Computed values

[PBEsol] Al3Zr in I4/mmm, randomly placed Al vacancies, D023 structure, 2.9 per 100 lattice sites, or 4% of the Al sites: typical distance from Zr to the nearest Zr = 3.97 Å, typical distance from Zr to the nearest Al = 2.81 Å, typical distance from Al to the nearest Al = 2.81 Å
[PBEsol ΔSCF on r²SCAN+rVV10 geometries] CoSi2(111) (bare, Si-Co-Si termination), Cl atom (bonded to Si and Co of the surface) of reacted SiHCl3 (split into Cl2Si (on Co and Si), H (on Si) and Cl (on Co and Si)), coverage 0.91 per nm² (remark: not checked against measurements; other products may be lower): core-level Cl 2p3/2 binding-energy shift (relative to Cl bonded to Si in gaseous SiHCl3, after adding the adsorbate-free surface's work function) = -2.51 eV